First-principles data

Compound; Symmetry; Case; Method; Result
double perovskite Ba2CuO6Os; -; under biaxial strain of -4.5% in the (001) plane, other dimensions fixed; PBEsol; net spin moment 0.11 μB per atom
FeCoNi2; Pmm2; -; PBEsol; "electronic density of states near the Fermi level (within about 0.2 eV) 0.732 states/eV per atom; spin polarisation in the vicinity of the Fermi level -56.05 %; largest atomic spin magnetic moment 2.730 μB"